[r²SCAN] CrRh₆In₅ (space group Cmmm): indium 5p occupation number per atom = 2.0, In 5p-band center vs. E_F (occupied states) = -4.05 eV
[r²SCAN] BiMgAtO₆ (space group P312): oxygen 2p occupation number per atom = 5.0, centroid of the occupied O 2p PDOS (E_VBM = 0) = -2.75 eV
[r2SCAN+rVV10] FrBi₂S₄ (space group P-1): bismuth 6s occupation number per atom = 1.9, centroid of the occupied Bi 6s PDOS (E_VBM = 0) = -10.25 eV, bismuth 6p occupation number per atom = 2.3, sulfur 3p occupation number per atom = 4.7, centroid of the occupied S 3p PDOS (E_VBM = 0) = -2.21 eV
[r²SCAN] Sr₂Zn₃SnGe₄ (space group P-4m2): germanium 4s occupation number per atom = 1.7, Ge 4s-band center vs. E_F (occupied states) = -8.59 eV, germanium 4p occupation number per atom = 3.6, Ge 4p-band center vs. E_F (occupied states) = -3.02 eV